According to rev-vdW-DF2, solid Mo(C5H5)(CO)3H (molecular crystal, space group P21/c, 4 formula units per primitive cell) has a mean r(Mo–C) of 2.215 Å, a shortest intermolecular oxygen–hydrogen contact distance of 2.36 Å, a shortest intermolecular carbon–hydrogen contact distance of 2.72 Å, a shortest intermolecular oxygen–carbon contact distance of 3.25 Å and a shortest intermolecular molybdenum–oxygen contact distance of 4.23 Å.
According to rev-vdW-DF2, solid Mo(C10H9)(allyl)(CO)2 (C10H9 has SMILES Cc1cc2cccc[c-]2c1) (P21/c phase, molecular solid, 4 formula units in each primitive cell) has a mean r(Mo–C) of 2.271 Å, a shortest intermolecular oxygen–hydrogen contact distance of 2.40 Å, a minimum intermolecular C–C distance of 3.36 Å, a shortest intermolecular carbon–hydrogen contact distance of 2.80 Å and a shortest intermolecular molybdenum–oxygen contact distance of 4.21 Å.